DFT results

formula	symmetry	system	theory	remark	ω_max(Γ) [cm^-1]
Zn6Ni3RhCo2	Immm	-	SevenNet-l3i5 (machine-learned potential)	without LO-TO splitting	247
TiTa2C2	Immm	-	PET-OMAD-S (machine-learned potential)	without LO-TO splitting	684
NbCoNiAl	F-43m	-	SevenNet-l3i5 (machine-learned potential)	without LO-TO splitting	240
Al2GaIn2N5	R3m	+2% uniaxial strain along [1-100], other dimensions held	DFT (PBEsol)	without LO-TO splitting	795
Al2Ga2BAs5	R3m	+1.5% biaxial strain in the (10-10) plane	PET-OMat-S+D3(BJ) (machine-learned potential)	without LO-TO splitting	621
tetradymite (Bi2Te2S)	-	-	r2SCAN+D3(BJ)	without LO-TO splitting	204
TeAsCl	P63mc	+2.4% uniaxial strain along [1-100], other dimensions held	PET-MAD-S 1.6+D3(BJ) (machine-learned potential)	without LO-TO splitting	265
AlGa2Sb3	P3m1	-	hybrid DFT (HSE06)	without LO-TO splitting	332
Bi2SrBa2	P-3m1	-	DFT (PBEsol)	without LO-TO splitting	102
SnIn5Ni6	R32	+1.5% shear strain between [0001] and [1-100]	PET-OMAD-S (machine-learned potential)	without LO-TO splitting	232
CoPtF6	R-3	+1.6% biaxial strain in the (10-10) plane	SevenNet-l3i5 (machine-learned potential)	without LO-TO splitting	568
Rh3Zr2Y	P4/mmm	-	DFT (PBEsol)	without LO-TO splitting	204